- thermal ALD of MoSi₂ with Mo(C₆H₆)₂ precursor followed by SiH₃CH₃ co-reactant on MoSi₂(101̄1) (hexagonal phase, Si termination), doses: 10 Pa for 2 s then 100 Pa for 10 s, with 5 s purges: a mean-field microkinetic model on r2SCAN+rVV10//rev-vdW-DF2 (worse than guessing on published processes) (remark: this model missed its lab check; the model has no sink for the precursor's carbon, so any that stays limits growth; no growth of MoSi2, with solid C favoured; that may be false, as this functional puts deposition too far uphill) net Mo growth per cycle (400 °C) 0.00 atoms/nm², net Si growth per cycle (400 °C) 0.00 atoms/nm²
- thermal MoF₅–(CH₃)₂NNH₂ ALD cycle for Mo₂N on the Mo/N-terminated (001) face of β-Mo₂N, doses: 10 Pa for 2 s then 100 Pa for 10 s, with 5 s purges: a mean-field microkinetic model on rev-vdW-DF2 (worse than guessing on published processes) (remark: this model missed its lab check; the model lacks some of a nitride's states, so a lack of growth may be false; growth from the precursor alone may be false; no growth of Mo2N; that may be false, as this functional puts deposition too far uphill) net Mo growth per cycle (100 °C) 0.00 atoms/nm², net N growth per cycle (100 °C) 0.00 atoms/nm², net Mo growth per cycle (200 °C) 0.00 atoms/nm², net N growth per cycle (200 °C) 0.00 atoms/nm², net Mo growth per cycle (300 °C) 0.00 atoms/nm², net N growth per cycle (300 °C) 0.028 atoms/nm²
- thermal atomic layer deposition of Mo on the (321) face of molybdenum from bis(η6-ethylbenzene)molybdenum(0) and then H₂, doses: 10 Pa for 2 s then 100 Pa for 10 s, with 5 s purges, PhEt: ethylbenzene: a mean-field microkinetic model on rev-vdW-DF2 (worse than guessing on published processes) (remark: this model missed its lab check; every site acts as a step edge in the model; the precursor already loosens a ligand as it lands; the model has no sink for the precursor's carbon, so any that stays limits growth; saturation is unsure, as dense layers rebuild the surface; no growth of Mo, with solid C favoured; that may be false, as this functional puts deposition too far uphill) net Mo growth per cycle (400 °C) 0.00 atoms/nm²
- thermal ALD of Mo₅Si₃ on Si-terminated Mo₅Si₃(110) using MoI₄ and then SiH₄, doses: 10 Pa for 2 s then 100 Pa for 10 s, with 5 s purges: a mean-field microkinetic model on optB88-vdW//rev-vdW-DF2 (worse than guessing on published processes) (remark: this model missed its lab check; growth from the precursor alone may be false; some by-products' volatility is assumed; no growth of Mo5Si3; that may be false, as this functional puts deposition too far uphill) net Mo growth per cycle (100 °C) 0.00 atoms/nm², net Si growth per cycle (100 °C) 0.00 atoms/nm², net Mo growth per cycle (200 °C) 0.00 atoms/nm², net Si growth per cycle (200 °C) 0.00 atoms/nm², net Mo growth per cycle (300 °C) 0.00 atoms/nm², net Si growth per cycle (300 °C) 0.00 atoms/nm²